First-principles data

| Crystal | System | Functional | Remark | Result |
|---|---|---|---|---|
| bare (110) face of GaAs | Pt atom (bonded to 4 C, and to As of the surface) of intact adsorbed Pt(MeCp)Me3, adsorbate coverage of 0.74 per nm² | r²SCAN ΔSCF on r²SCAN+rVV10 geometries | not checked against measurements; partly dissociated, with a bond stretched by over 18%; less sure for a transition metal in a compound | core-level Pt 4f7/2 binding-energy shift (relative to Pt bonded to 8 C in gaseous Pt(MeCp)Me3) -0.65 eV; initial-state part of the Pt 4f7/2 shift (relative to Pt bonded to 8 C in gaseous Pt(MeCp)Me3) 0.89 eV; final-state (screening) part of the Pt 4f7/2 shift (relative to Pt bonded to 8 C in gaseous Pt(MeCp)Me3) -1.54 eV |
| bare Co(0001) | Pt atom (bonded to 7 C) of intact adsorbed Pt(MeCp)Me3, coverage 1.19 per nm² | r²SCAN ΔSCF on r²SCAN+rVV10 geometries | not checked against measurements; at best metastable, as a reacted form is lower; a charge-transfer final state, so the main line may lie higher; less sure for a transition metal in a compound | core-level Pt 4f7/2 binding-energy shift (relative to Pt bonded to 8 C in gaseous Pt(MeCp)Me3, after adding the adsorbate-free surface's work function) -0.47 eV; final-state (screening) part of the Pt 4f7/2 shift (relative to Pt bonded to 8 C in gaseous Pt(MeCp)Me3, after adding the adsorbate-free surface's work function) -2.07 eV |